* ZrPd4Pt4 in Cm: r2SCAN density of states N(E) averaged over approximately EF ± 0.4 eV 0.833 states/eV per atom, maximum zone-centre vibrational frequency of the computational cell 199.2 1/cm, enthalpy of mixing ΔH_mix from the I4/mmm end members ZrPt8 and ZrPd8 -23.50 meV/atom